First-principles data

r²SCAN run on TaRu₃ (Pm3̄m, #221) (remark: metallic, and in good metals electrons carry most of the heat) finished: electronic thermal conductivity by Wiedemann Franz at 300 K = 57 W/(m K), bulk over shear modulus = 2.18, longitudinal sound speed = 5.91 km/s, transverse sound speed = 3.15 km/s, mean sound speed = 3.52 km/s, Debye temperature = 430 K, minimum lattice thermal conductivity = 1.1 W/(m K)